DFT results

When YScCu2Te4 (P2/m) is calculated with mBJ, the m_e* is 0.40 m_e.